HSE06 predicts that Sc2GaAlO6 in No. 187 (at 12 GPa) has a calculated energy band gap of 5.63 eV.